- AgInSeS (I2₁2₁2₁): GGA-PBE mixing energy relative to AgInSe₂ and AgInS₂ in the I4̄2d structure 3.984 meV/atom